Computed values

Calculations on K6Cl5Br (P2/m) with GGA-PBE yield a lattice constant a of 7.851 Å, a lattice constant b of 4.531 Å, a lattice constant c of 11.10 Å, a density of 2.068 g/cm³, a mean distance to the nearest neighbour of 3.183 Å and a β of the conventional cell of 90.01 °.
With GGA-PBEsol, we obtain for the neutral point defect V(Sc) in rock-salt ScN (32-atom cell, N-rich) a defect formation energy of 5.47 eV.
With WC, we obtain for hcp Ag (0001) (P63/mmc) (11.8 Å film) a work function of 4.59 eV. Measurements on Ag (phase not stated) find a work function of 4.64 eV (one particular crystal face).
With GGA-PBE, we obtain for the point defect In(Al) in Zr2AlN MAX phase (1 in 8) a density of states within about 0.4 eV of the Fermi level of 0.384 states/eV per atom.